First-principles data

[rev-vdW-DF2] interstitial fluorine impurity just beneath the (110) face of tungsten, 3 F* per cell, areal density 5.3 nm⁻², weakest-binding one moved to its minimum-energy site 2.15–4.3 Å under the surface, other F* staying adsorbed: F local vibrational mode (LVM) frequency, lowest of three, host frozen = 393 cm^-1, median of the three fluorine vibration frequencies in the rigid-lattice approximation = 543 cm^-1, F vib. freq. (fixed host, max. of 3 modes) = 555 cm^-1
[rev-vdW-DF2] F(ads) on the Rh (111) facet, lowest-energy site at a coverage of 1.8 F/nm²: F local vibrational mode (LVM) frequency, lowest of three, host frozen = 106 cm^-1, median of the three fluorine vibration frequencies in the rigid-lattice approximation = 108 cm^-1, F vib. freq. (fixed host, max. of 3 modes) = 325 cm^-1